We ran DFT (LDA) on monoclinic NiAlCl6 (No. 12) and found that its calculated electronic band gap is 0.0 eV.

When tetragonal LuScCu2O2Se2 (No. 99) is calculated with TASK (remark: doubtful), the direction-averaged hole mass mh (harmonic mean) is 0.745 m_0.

We ran DFT-r2SCAN on Y3IrZn2 (P4/mmm) and found that its cell volume per atom is 22 Å3/atom.

When VMnCo4Ga2 (R-3m) (+3% biaxial strain in the (0001) plane, other dimensions held) is calculated with DFT-r2SCAN (remark: doubtful), the magnetic moment is 0.8 Bohr magnetons per atom.

When tetragonal AgAlSiS4 (No. 82) is calculated with DFT-HSE06, the me* is 0.36 m_0.

When ZnCoC4N4Se4 (I-4) is calculated with DFT-r2SCAN, the direction-averaged hole mass mh (harmonic mean) is 1.626 m_0 and the maximum atom-resolved spin moment is 2.550 Bohr magnetons.

When trigonal MnNiSe2O8 (No. 164) is calculated with DFT-r2SCAN (remark: not the ground state), the E_form is -0.9 eV per atom.

We ran MACE-MPA-0 (machine-learned potential) on trigonal Ni3CuAl2 (No. 156) and found that its elastic constant C44 is 60.38 GPa, its Poisson's ratio (Voigt–Reuss–Hill average) is 0.326, its polycrystalline longitudinal sound velocity is 5.707 km s⁻¹, its shear sound speed (polycrystalline) is 2.900 km s⁻¹ and its elastic Debye temperature θD is 420.7 K.